ordered Hf0.5Ti0.5NbN2 (P2/m, No. 10) / DFT-LDA (remark: doubtful: it includes the strain energy of another functional's geometry) / formation enthalpy -2.03 eV atom⁻¹
CuInO (C2/m, No. 12) / SevenNet-l3i5 (machine-learned potential) / formation enthalpy -0.49 eV atom⁻¹
VNb3C2N2 (Cm, No. 8) / PET-OMat-S (machine-learned potential) / formation enthalpy -0.65 eV atom⁻¹
ordered Ta0.6Nb0.4N (Cm, No. 8) / DFT-LDA (remark: doubtful: it includes the strain energy of another functional's geometry) / formation enthalpy -1.57 eV atom⁻¹
Ge2SeTe (P4/mmm) / MACE-MPA-0 (machine-learned potential) / formation enthalpy -0.13 eV atom⁻¹
Zr3Ta2C5 (P-6m2, No. 187) / revTPSS (remark: doubtful: it includes the strain energy of another functional's geometry) / formation enthalpy -0.28 eV atom⁻¹
Na5In3O4 (Cmmm, No. 65) / r²SCAN (remark: doubtful: it includes the strain energy of another functional's geometry) / formation enthalpy -1.07 eV atom⁻¹
GeSi2N4 (Imma) / DFT-LDA (remark: doubtful: it includes the strain energy of another functional's geometry) / formation enthalpy -0.99 eV atom⁻¹